* delafossite LaCuO$_{2}$ (R$\bar{3}$m): Slack's formula on r2SCAN+rVV10's elastic constants lattice thermal conductivity at 300 K from the Slack model 1.8 W m-1 K-1